| compound | symmetry | case | functional | remark | result | lab value |
|---|---|---|---|---|---|---|
| α-Zn₃V₂O₈(130) surface | - | - | r2SCAN+rVV10 | about 0.3 eV less on a face of like energy | electron affinity (semilocal DFT) 5.24 eV; ionisation energy I at the semilocal level 8.29 eV | - |
| Ag₂InBS₄(101) surface | I4̄ | - | r2SCAN+rVV10 | from the mean of two faces 0.3 eV apart | electron affinity (semilocal DFT) 4.34 eV; ionisation energy I at the semilocal level 5.81 eV | - |
| NaTbO₂(100) surface | I4₁/amd | - | r2SCAN+rVV10 | 4f levels left out | electron affinity (semilocal DFT) 0.19 eV; ionisation energy I at the semilocal level 4.86 eV | - |
| Sr3CdO4 | Cmmm | (201) surface | r2SCAN+rVV10 | - | electron affinity (semilocal DFT) 1.48 eV; ionisation energy I at the semilocal level 4.20 eV | - |
| ZrNF | Pmmn | (001) surface | r2SCAN+rVV10 | - | electron affinity (semilocal DFT) 3.47 eV; ionisation energy I at the semilocal level 5.83 eV | - |
| AgHg₂AlTe₄(001) surface | I4̄2m | - | r2SCAN+rVV10 | - | electron affinity (semilocal DFT) 4.51 eV; ionisation energy I at the semilocal level 5.06 eV | - |
| Ca₃Al₃N₅(101̄) surface | P1̄ | - | r²SCAN | - | electron affinity (semilocal DFT) 0.15 eV | - |
| Cu₂SiTe₃(010) surface | Cc | - | r2SCAN+rVV10 | a learned potential puts a cut that couldn't be used 0.06 J/m² lower | electron affinity (semilocal DFT) 4.20 eV; ionisation energy I at the semilocal level 4.61 eV | - |
| NaNbO2F2 | P21/c | (100) surface | r2SCAN+rVV10 | - | electron affinity (semilocal DFT) 3.47 eV; ionisation energy I at the semilocal level 7.43 eV | - |
| wurtzite InAs(101̄0) surface | P6₃mc | - | r2SCAN+rVV10 | - | electron affinity (semilocal DFT) 4.69 eV; ionisation energy I at the semilocal level 5.04 eV | InAs (F-43m): ionisation energy = 5.42 eV; InAs (cubic, F-43m): electron affinity = 4.9 eV |
| Zn₂AsN₃(100) surface | Cmc2₁ | - | r2SCAN+rVV10 | - | electron affinity (semilocal DFT) 3.82 eV; ionisation energy I at the semilocal level 5.77 eV | - |
| Ba₃ZnB₅O₁₀(PO₄) | Pmn2₁ | (111)-oriented surface | r2SCAN+rVV10 | from the mean of two faces 1.4 eV apart; a learned potential puts a cut that couldn't be used 0.24 J/m² lower | electron affinity (semilocal DFT) 1.15 eV; ionisation energy I at the semilocal level 6.68 eV | - |
| Cu₂ZnGeTe₂S₂(100) surface | C2 | - | r2SCAN+rVV10 | about 0.5 eV more on a face of like energy | electron affinity (semilocal DFT) 4.06 eV; ionisation energy I at the semilocal level 4.64 eV | - |
| La3AgSiS7 | P63 | (10-10) surface | r2SCAN+rVV10 | - | electron affinity (semilocal DFT) 3.69 eV; ionisation energy I at the semilocal level 5.90 eV | - |
| Ag₂CdSiS₄(010) surface | Pmn2₁ | - | r2SCAN+rVV10 | - | electron affinity (semilocal DFT) 4.14 eV; ionisation energy I at the semilocal level 5.65 eV | - |
| ScInTe₃(010) surface | Cmc2₁ | - | r2SCAN+rVV10 | - | electron affinity (semilocal DFT) 4.66 eV; ionisation energy I at the semilocal level 5.31 eV | - |
| ZnIn₂SnO₆(112̄0) surface | R3 | - | r2SCAN+rVV10 | from the mean of two faces 0.4 eV apart; about 0.8 eV less on a face of like energy; a learned potential puts a cut that couldn't be used 0.25 J/m² lower | electron affinity (semilocal DFT) 5.68 eV; ionisation energy I at the semilocal level 7.56 eV | - |
| Ba₃SrMg₂Si₄O₁₄(001) surface | Cm | - | r²SCAN | - | electron affinity (semilocal DFT) -1.89 eV; ionisation energy I at the semilocal level 3.34 eV | - |
| AlSe(0001) surface | R3̄m | - | r2SCAN+rVV10 | - | electron affinity (semilocal DFT) 4.05 eV; ionisation energy I at the semilocal level 5.43 eV | - |
| ferroelectric KH₂AsO₄(110) surface | - | - | r2SCAN+rVV10 | - | electron affinity (semilocal DFT) 2.46 eV; ionisation energy I at the semilocal level 7.29 eV | - |
| Tm₄Zr₃O₁₂(111) surface | P1̄ | - | r2SCAN+rVV10 | 4f levels left out | electron affinity (semilocal DFT) 2.05 eV; ionisation energy I at the semilocal level 6.77 eV | - |
| Ruddlesden–Popper Ba₃Zr₂O₇(001) surface | - | - | r2SCAN+rVV10 | - | electron affinity (semilocal DFT) 0.40 eV; ionisation energy I at the semilocal level 4.13 eV | - |
| CdInSbTe(011̄8) surface | R3m | - | r2SCAN+rVV10 | - | electron affinity (semilocal DFT) 4.29 eV; ionisation energy I at the semilocal level 4.98 eV | - |
| Ag2PdP2O7 | C2/c | (110) surface | r2SCAN+rVV10 | - | electron affinity (semilocal DFT) 5.64 eV; ionisation energy I at the semilocal level 7.27 eV | - |